First-principles data

Zr5Sn3B [P63/mcm] by r2SCAN (remark: without LO-TO splitting) => highest Γ-point phonon frequency 514 cm^-1
Ba2(Se2O5)(SeO3) [P-1] by r2SCAN (remark: has imaginary modes; without LO-TO splitting) => highest Γ-point phonon frequency 866 cm^-1
KSn2(PO4)3 [R-3] by r2SCAN (remark: without LO-TO splitting) => highest Γ-point phonon frequency 1206 cm^-1
HAsTeO5 [P21/c] by r2SCAN+rVV10 (remark: without LO-TO splitting) => highest Γ-point phonon frequency 2846 cm^-1
Nb3SiC [Cmcm] by r2SCAN (remark: without LO-TO splitting) => highest Γ-point phonon frequency 684 cm^-1
Ca2InGaO5 [Cmc21] by r2SCAN (remark: without LO-TO splitting) => highest Γ-point phonon frequency 699 cm^-1
ε-NbN [P63/mmc] by r2SCAN (remark: has imaginary modes; without LO-TO splitting) => highest Γ-point phonon frequency 533 cm^-1
CuAl3Se5 [P1] by r2SCAN (remark: without LO-TO splitting) => highest Γ-point phonon frequency 406 cm^-1
Ba3TeSe2 [P-3m1] by r2SCAN+rVV10 (remark: without LO-TO splitting) => highest Γ-point phonon frequency 152 cm^-1
ScCrS3 [R-3] by r2SCAN (remark: without LO-TO splitting) => highest Γ-point phonon frequency 356 cm^-1
MoB [I41/amd] by r2SCAN (remark: without LO-TO splitting) => highest Γ-point phonon frequency 667 cm^-1
Sr3Lu4O9 [R32] by r2SCAN (remark: has imaginary modes; without LO-TO splitting) => highest Γ-point phonon frequency 680 cm^-1